Calculated properties

When Pt2Pd2GeSi3 [#6] (uniaxial strain ∥ [001]: +3%) is calculated with r2SCAN, the calculated band-gap energy is 0.00 eV. We ran HSE06+D3(BJ)-ATM on NaCa2LaTi4O12 [#111] and found that its calculated band-gap energy is 3.34 eV. We ran GW (G0W0@PBE) on As2Te2Se [R3m] (remark: doubtful) and found that its calculated band-gap energy is 0.27 eV. Experiment gives As2Te2Se (amorphous) an optical gap of 0.89 eV (optical absorption edge). We ran r2SCAN on antiperovskite Co3SnC (-2.4% biaxial strain parallel to (001)) and found that its calculated band-gap energy is 0.00 eV.